Computed values

According to r²SCAN, the (100) surface of SrPtSn (space group Pnma) has a surface energy σ of 0.89 J/m².

At the r2SCAN+U level, Cs3CoBr5 (space group I4/mcm) (remark: the magnetic order is undecided) shows a maximum local magnetic moment of 2.60 μ_B, a spontaneous magnetization of 0.10 T and an energy gain of the FM state over the most stable alternative spin configuration of 0.0 meV per magnetic atom.

According to r2SCAN, from the Fermi surface, Y3N2 (space group R-3m) has a direction-averaged plasma frequency of 2.88 eV.

At the HSE06 with spin-orbit coupling where it matters, averaged at 300 K level, Zn3SbI2Cl (space group Pm) shows a direction-averaged hole mass from HSE06 of 0.33 mₑ.

According to r²SCAN, RuP (ruthenium monophosphide) (space group P2_1/c) has a mass density of 8.15 g/cm³, a decomposition energy (negative if stable) of -22 meV atom⁻¹, an E_coh per atom of 5.47 eV/atom and a density of states at the Fermi level of 0.26 per eV per atom. In the lab, RuP (Pnma) shows a density of 8.194 g/cm³ (x-ray).

At the r²SCAN level, Al2SnTe (space group I-42d) shows a shear elastic modulus of 26 GPa and a tensile modulus of 66 GPa.

According to HSE06, LiLa3MnO7 (space group P2_1/m) has a computed minimum direct band gap of 4.33 eV.

According to r²SCAN, NiZnAl4 (space group P4/mmm) has a mass density of 4.01 g/cm³, a decomposition energy (negative if stable) of 9 meV atom⁻¹, an E_coh per atom of 3.68 eV/atom and a density of states at the Fermi level of 0.29 per eV per atom.